Formula; System; Functional; Vibrational frequency of H in the fixed host (lowest of three modes) [cm⁻¹]; Vibrational frequency of H in the fixed host (middle of three modes) [cm⁻¹]; Vibrational frequency of H in the fixed host (highest of three modes) [cm⁻¹]
atomic hydrogen occupying a subsurface interstice of silicon/titanium-terminated Ti5Si3(0001); most favorable subsurface site in the 2.15–4.3 Å depth range for the most weakly adsorbed atom at a coverage of 10.4 H atoms per nm² (5 per supercell), the rest left on the surface; rev-vdW-DF2; 672; 690; 713